First-principles data

crystal	case	theory	remark	result
C interstitial near the SiO2/4H-SiC(1-100) interface	in SiO2 (amorphous), d = 5.1 Å from interface 2, bonded neighbours 1 O + 1 Si and 1 O + 2 Si in charge states +2 and -2, respectively	HSE06 hybrid DFT	one site in one model; a metastable level; includes a wider rearrangement of the stack; the defect moves or rebonds away from this site; not converged with the cell's size; this method missed its lab check	thermodynamic transition level ε(+2/+1) relative to the 4H-SiC valence band maximum 1.16 eV; +2/+1 charge-transition level with respect to the 4H-SiC CBM, positive below it 1.97 eV; (+2/+1) charge transition level above the a-SiO2 VBM 3.53 eV; energy from the +2/+1 transition level up to the amorphous SiO2 CBM 3.95 eV
CaMgSi2O6 in the amorphous state	reaction Ca-O + H2 → Ca-H + H-O of one molecule with one Ca-O bond, averaged over 3 representative bonds	r2SCAN on r2SCAN+rVV10 geometries	barely checked against measurements; a learned potential made the glass; probably about 0.2 eV too low, to judge by coupled cluster on molecules; the search is unsure in glasses with a metal; many such bonds gave no path; at some sites the attacked bond doesn't fully break; at some sites it includes a lasting rearrangement of the glass	energy of the transition state with respect to the separated reactants (free molecule and glass) 2.56 eV